Simulation summary

CuAu-I ordered In0.5Ga0.5As (P-4m2, no. 115), Ga self-interstitial (Ga_i)
functional: HSE06
remark: further charges may be stable
(+3/+2) thermodynamic transition level above the valence band edge: 0.02 eV
(+3/+2) thermodynamic transition level below the conduction band edge: 0.68 eV
(+2/+1) thermodynamic transition level above the valence band edge: 0.08 eV
(+2/+1) thermodynamic transition level below the conduction band edge: 0.62 eV
(+1/0) thermodynamic transition level above the valence band edge: 0.70 eV
donor ionization energy (+1/0): 0.00 eV

Li2Ti6O13 (C2/m)
functional: r2SCAN
root-mean-square displacement of oxygen atoms along a at 298 K: 0.082 Å
rms vibrational amplitude of O in the b direction at 298 K: 0.093 Å
√⟨u_c²⟩ of O at 298 K: 0.081 Å

MnGaNbO6 (P42nm, no. 102)
functional: r2SCAN+U
1D u_rms(Mn) at 0 K: 0.034 Å
1D u_rms(Ga) at 0 K: 0.037 Å
1D u_rms(Nb) at 0 K: 0.033 Å
1D u_rms(O) at 0 K: 0.052 Å

Ca6SnO8 (Fm-3m), holes
functional: HSE06 + spin-orbit coupling
absolute Seebeck coefficient S(T = 900 K) at doping level N = 1e+18 cm⁻³: 888 μV K⁻¹
absolute Seebeck coefficient S(T = 900 K) at doping level N = 1e+19 cm⁻³: 690 μV K⁻¹
absolute Seebeck coefficient S(T = 900 K) at doping level N = 1e+20 cm⁻³: 492 μV K⁻¹
absolute Seebeck coefficient S(T = 900 K) at doping level N = 1e+21 cm⁻³: 293 μV K⁻¹

theta-CuAl2 (I4/mcm), dilute Ti solute
functional: r2SCAN
remark: it replaces Al
maximum binding energy between the solute and a neighbouring vacancy: 0.83 eV

ZnO (P3m1)
functional: r2SCAN
√⟨u_c²⟩ of Zn at 298 K: 0.088 Å
rms vibrational amplitude of zinc in a direction perpendicular to c at 298 K: 0.086 Å
√⟨u_c²⟩ of O at 298 K: 0.085 Å
rms vibrational amplitude of oxygen in a direction perpendicular to c at 298 K: 0.084 Å

NiPd12In3 (P4/mmm, no. 123)
functional: r2SCAN
average QTAIM atomic volume of Ni: 11.3 Å3
average QTAIM atomic volume of Pd: 16.1 Å3
average QTAIM atomic volume of In: 14.5 Å3

CoAuS2 (R-3m, no. 166)
functional: GW (G0W0@r2SCAN)
theoretical E_gap: 0.98 eV

PaOBr (P2/m, no. 10)
functional: r2SCAN+rVV10
mean atoms-in-molecules (AIM) charge on Pa: 2.06 e
mean atoms-in-molecules (AIM) charge on O: -1.40 e
mean atoms-in-molecules (AIM) charge on Br: -0.67 e

Rb2CuV2O4(PO4)2 (P21/c)
functional: r2SCAN
1D u_rms(Rb) at 0 K: 0.055 Å
1D u_rms(Cu) at 0 K: 0.043 Å
1D u_rms(V) at 0 K: 0.043 Å
1D u_rms(P) at 0 K: 0.041 Å
1D u_rms(O) at 0 K: 0.064 Å

Ag3MnBr2Cl6 (P-1, no. 2)
functional: r2SCAN+U+rVV10
d_NN(Mn–Cl): 2.28 Å
d_NN(Ag–Cl): 2.48 Å
d_NN(Ag–Br): 2.62 Å

Ba2Pt3AuGa4 (P-4m2, no. 115)
functional: r2SCAN
(V_xx − V_yy)/V_zz at the Ba site: 0.18
zz component of the Au electric-field-gradient tensor in its principal axis system: 23.3 ×10²¹ V/m²
(V_xx − V_yy)/V_zz at the Au site: 0.00

3R-MoS2 (R3m, no. 160), Mo vacancy (V_Mo), at the chemical potential limit most favorable to the defect
functional: r2SCAN+rVV10 with HSE06 band edges
defect formation energy of the -2 charge state for E_F at the valence band edge: 5.82 eV
defect formation energy of the -3 charge state for E_F at the valence band edge: 7.40 eV
defect formation energy of the -4 charge state for E_F at the valence band edge: 8.86 eV

CsVO3 (Pbcm, no. 57), structure from r2SCAN relaxation
functional: evGW0
theoretical minimum direct band gap: 6.06 eV

open-framework Si (Si24), Li in an interstitial position (Li_i)
functional: r2SCAN with HSE06 band edges
(+1/0) thermodynamic transition level above the valence band edge: 1.00 eV
donor ionization energy (+1/0): 0.03 eV
experiment: Si (Fd-3m): defect level below the conduction band = 31 meV, or 0.031 eV (for Li, donor, interstitial)

AgInS2(110)/TlBr(110) junction
functional: r2SCAN+rVV10 with HSE06 band edges
remark: this method missed its lab check
band offset CBM(AgInS2) − CBM(TlBr): 0.10 eV

Sr3GeO5 (P4/ncc), Sb on Ge's site, in the growth that favours it most
functional: r2SCAN with HSE06 band edges
remark: further charges may be stable
ΔH_f (E_F = E_VBM + E_g/2): 1.65 eV

ScCoIrB2 (I-4m2, no. 119), recoil-free γ-ray resonance absorption by iridium-193
functional: r2SCAN
quadrupole splitting (QS) at the Ir site: 3.32 mm/s
zz component of the Ir electric-field-gradient tensor in its principal axis system: 21.5 ×10²¹ V/m²
(V_xx − V_yy)/V_zz at the Ir site: 0.00

CdSe (R3m, no. 160)
functional: r2SCAN+rVV10 and r2SCAN
polaron-renormalised hole mass: 1.2 m0

CsB3H8 (Cmcm, no. 63), hole carriers
functional: HSE06 + spin-orbit coupling
absolute Seebeck coefficient S(T = 900 K) at doping level N = 1e+18 cm⁻³: 844 μV K⁻¹
absolute Seebeck coefficient S(T = 900 K) at doping level N = 1e+19 cm⁻³: 646 μV K⁻¹
absolute Seebeck coefficient S(T = 900 K) at doping level N = 1e+20 cm⁻³: 447 μV K⁻¹
absolute Seebeck coefficient S(T = 900 K) at doping level N = 1e+21 cm⁻³: 247 μV K⁻¹

Aurivillius-phase CaBi2Ta2O9 (Cmc21, no. 36), W atom occupying a Ta lattice site (W_Ta)
functional: r2SCAN with HSE06 band edges
(+1/0) thermodynamic transition level above the valence band edge: 3.42 eV
donor ionization energy (+1/0): 0.83 eV
acceptor ionization energy (0/−1): 4.00 eV
(0/−1) thermodynamic transition level below the conduction band edge: 0.26 eV

Pb2V2O5(SeO3)2 (P-1, no. 2), structure from r2SCAN relaxation
functional: G0W0@r2SCAN, plus r2SCAN's shift by spin-orbit coupling
theoretical minimum direct band gap: 4.06 eV

NaFeVS3 (P21/m)
functional: r2SCAN shifted to the HSE06 gap
RI at 589 nm (vibration direction 20° from a): 2.46
refractive index along the b axis at 589 nm: 3.37
index of refraction at 589 nm for light polarized 43° from the c-axis: 4.14

Ba2Ir2Ga5 (P4/mmm, no. 123)
functional: r2SCAN
zz component of the Ir electric-field-gradient tensor in its principal axis system: 11.0 ×10²¹ V/m²
(V_xx − V_yy)/V_zz at the Ir site: 0.00
magnitude of the Ir quadrupole coupling constant: 217 MHz
highest Ir NQR frequency: 109 MHz

PrPtGa (Pnma, no. 62)
functional: r2SCAN
zz component of the Pt electric-field-gradient tensor in its principal axis system: 27.1 ×10²¹ V/m²
(V_xx − V_yy)/V_zz at the Pt site: 0.18

VRh2Pt4 (C2/m, no. 12)
functional: r2SCAN + spin-orbit coupling
MCA constant: 0.37 MJ/m³
magnetocrystalline anisotropy (MCA): 0.23 meV per magnetic atom

Ca5Al2N4 (Cmce, no. 64)
functional: r2SCAN
density of states at the Fermi level: 0.098 per eV per atom

AuSn(10-11) deposited on SnSe(100) (Pnma)
functional: r2SCAN+rVV10
interfacial dipole energy: 0.23 eV

Fm-3m KCl(100) on I4/mmm CaO2(001)
functional: r2SCAN+rVV10 with HSE06 band edges
remark: this method missed its lab check
band offset CBM(KCl) − CBM(CaO2): 0.69 eV

RbAuBr6 (P-1)
functional: r2SCAN+rVV10
zz component of the Au electric-field-gradient tensor in its principal axis system: -5.76 ×10²¹ V/m²
(V_xx − V_yy)/V_zz at the Au site: 0.97

RuPt8 (I4/mmm, no. 139)
functional: r2SCAN + spin-orbit coupling
MCA constant: 1.02 MJ/m³
magnetocrystalline anisotropy (MCA): 0.87 meV per magnetic atom
magnetocrystalline anisotropy field μ₀H_A: 5.6 T
magnetic hardness parameter √(K/(μ₀M_s²)): 2.46
theoretical maximum energy product: 42 kJ/m³

LaO(NO3) (Pcca), holes
functional: HSE06 + spin-orbit coupling
absolute Seebeck coefficient S(T = 600 K) at doping level N = 1e+18 cm⁻³: 826 μV K⁻¹
absolute Seebeck coefficient S(T = 600 K) at doping level N = 1e+19 cm⁻³: 628 μV K⁻¹
absolute Seebeck coefficient S(T = 600 K) at doping level N = 1e+20 cm⁻³: 429 μV K⁻¹
absolute Seebeck coefficient S(T = 600 K) at doping level N = 1e+21 cm⁻³: 229 μV K⁻¹